r2SCAN gives a (20-1) slab of B2 Mg1 O6 Sr2 [C2/m, no. 12] (terminated by BO over Sr, from the bulk band edges) an electron affinity of 0.6 eV.
r2SCAN predicts that a (110) slab of Mg1 Se4 Zn3 [P-43m, no. 215] (terminated by Zn2Se2 over MgZnSe2 and, on the other side, terminated by MgZnSe2 over Zn2Se2) has a mean surface energy of 0.44 J/m² and a mean tensile surface stress averaged over directions of 0.3 N/m.
r2SCAN+rVV10 gives a (110) slab of anti-K2NiF4-type Ca4Bi2O (terminated by a half-occupied layer of Ca over Ca2Bi2O, from the bulk band edges) an electron affinity of 1.5 eV.
r2SCAN with HSE06 band edges predicts that F on O's site in Y2MoO3(SeO3)3 [P-1] (site 2i at 0.08 0.6 0.38) has a transition level above valence band (+1/0) of 3.01 eV, a transition level below conduction band (+1/0) of 1.17 eV, a transition level above valence band (0/-1) of 3.37 eV and a transition level below conduction band (0/-1) of 0.81 eV.
r2SCAN+rVV10 predicts that Bi1 Pt1 Te1 [P3m1, no. 156] has a formation energy of -0.4 eV/atom.
r2SCAN gives a (110) slab of stannite-type Ag2ZnSnS4 (terminated by a half-occupied layer of Ag2S2 over ZnSnS2) a tensile surface stress averaged over directions of 0.4 N/m.
r2SCAN gives a (001) slab of Ca4 Fe1 N4 [Ibca, no. 73] (terminated by N over 2 Ca) a moment within spheres of topmost atoms (Fe) of 1.48 μB.
r2SCAN predicts that Al on Ge's site next to Si on Ge's site in rutile GeO2 [P42/mnm] has a lowest energy found relative to the nearest pair (charge -1, 4.41 Å apart) of -0.01 eV.
r2SCAN gives the (001) surface of YAgHfS4 [Imma] (ending in Hf2S4 over Ag, from the bulk band edges) an ionization potential of 5.9 eV.
r2SCAN with HSE06 band edges gives the point defect V_{Hg} in Ag1 Cu1 Hg1 S4 Si1 [I-4, no. 82] (under the most favorable growth conditions for the defect) (remark: further charges may be stable) a formation energy with Fermi level at valence band top (charge +2) of 2.10 eV, a formation energy with Fermi level at valence band top (charge +1) of 2.36 eV, a formation energy with Fermi level at valence band top (charge 0) of 2.30 eV, a formation energy with Fermi level at valence band top (charge -1) of 2.33 eV and a formation energy with Fermi level at valence band top (charge -2) of 2.67 eV.
r2SCAN+rVV10 with HSE06 band edges gives I on Se's site in BiAl2Se4 [P4/nnc] a transition level above valence band (+1/0) of 2.25 eV and a transition level below conduction band (+1/0) of 0.77 eV.
r2SCAN predicts that the (101) surface of DyZn12 [I4/mmm] (ending in half a plane of Zn over Zn and 4 Zn and, on the other side, ending in half a plane of Zn over DyZn4) has a mean surface energy of 1.11 J/m² and a mean tensile surface stress averaged over directions of 0.8 N/m.
r2SCAN predicts that a self-trapped hole polaron in Be2 S1 Se1 [I-42d, no. 122] (remark: no self-trapped carrier was found) has a trapping energy of 0.00 eV.
r2SCAN with HSE06 band edges predicts that the point defect H_{i} in 21R-SiC (under the most favorable growth conditions for the defect) has a formation energy with Fermi level in mid gap of 2.68 eV.
r2SCAN gives the (10-10) surface of ThRhSn [P-62m] (ending in Sn over Rh) a work function of 4.5 eV.
r2SCAN with HSE06 band edges gives the point defect N_{O} in Ge1 O6 Te2 [P21/c, no. 14] (site 4e, (x, y, z) = (0.29, 0.15, 0.99), μ limit with the lowest defect E_form) a formation energy with Fermi level in mid gap of 3.35 eV.
DD-RSH-CAM predicts that Te vacancy in Ag2Al2TeSe3 [C2] has a transition level above valence band (+2/0) of 1.16 eV, a transition level below conduction band (+2/0) of 1.55 eV, a transition level above valence band (0/-1) of 1.80 eV, a transition level below conduction band (0/-1) of 0.91 eV, a transition level above valence band (-1/-2) of 2.38 eV and a transition level below conduction band (-1/-2) of 0.33 eV.
HSE06 predicts that a (001) slab of La1 S3 Y1 [P21/m, no. 11] (terminated by La over S, from the bulk band edges) has an electron affinity of 3.6 eV.
r2SCAN predicts that a dilute V dopant in L12-ordered Mn3Ir (remark: it replaces Mn; with a chemical potential of -0.23 eV for the replaced atom) has a heat of solution from its element of -0.22 eV.
r2SCAN predicts that the (001) surface of NdPd2Si2 [I4/mmm] (ending in Nd over Si) has a work function of 2.6 eV.
r2SCAN predicts that a (100) slab of Al1 Pb2 Zr5 [I4/mcm, no. 140] (terminated by Zr over Pb) has a tensile surface stress averaged over directions of 1.2 N/m.
r2SCAN gives migration of the Ga interstitial in Te1 Zn1 (+1 charge state) a migration barrier (in all three dimensions) of 1.16 eV.
r2SCAN+rVV10 with HSE06 band edges predicts that the point defect Tm_{Cd} in Cd4 Mg1 S5 [R3m, no. 160] (3a position (0, 0, 0.8), optimal growth conditions for forming this defect) has a formation energy with Fermi level in mid gap of 0.41 eV.
r2SCAN gives the (S_{Si} + Si_{i}) complex in Si (remark: S_Si–Si_i(0) has rearranged away from the named sites) a binding energy (positive if they attract) (S_Si(0) + Si_i(0) → S_Si–Si_i(0)) of 3.89 eV.
HSE06 on a learned potential's paths gives Al vacancy diffusion in Al8 As7 Sb1 [F-43m, no. 216] (ion charge: 3, path: the easiest) a migration barrier of 2.01 eV.
r2SCAN with HSE06 band edges gives the point defect Ca_{Y} in zircon-type YPO4 (remark: further charges may be stable) a zero phonon line (electron capture at charge 0) of 6.62 eV, a relaxation energy (electron capture at charge 0) of 1.22 eV, a mean phonon energy (electron capture at charge 0) of 79 meV, a lower bound on the Huang Rhys factor (electron capture at charge 0) of 15.4, a classical barrier to nonradiative capture (electron capture at charge 0) of 5.99 eV and an emission peak if radiative (electron capture at charge 0) of 5.40 eV.
r2SCAN with HSE06 band edges gives an Er-on-Sn substitution in Sn(SO3)2 [P21/c] (optimal growth conditions for forming the defect) (remark: further charges may be stable) a formation energy with Fermi level in mid gap of 1.48 eV.
r2SCAN gives a (110) slab of C12 La21 Mn8 Sn7 [Fm-3m, no. 225] (terminated by 2 Sn over 2 La and 5 La) an outer atoms move out from slab middle (Sn) of -0.38 Å.
r2SCAN predicts that a (0001) slab of Ca1 O8 P2 Sr2 [R-3m, no. 166] (terminated by Sr over 3 O, from the bulk band edges) has an ionization potential of 4.3 eV.
r2SCAN gives a single Pb ↔ Tm site swap in C1 Pb1 Tm3 [Pm-3m, no. 221] (charge: 0) an energy to exchange two nearby atoms of 5.70 eV.
r2SCAN predicts that the (103) surface of Sr3FeRhO7 [I4mm] (ending in FeO over Sr) has a work function of 4.5 eV.
r2SCAN gives a randomly mixed alloy of Y0.35Sc0.65VO4 [I41/a, no. 88] a volume of 11 Å³/atom.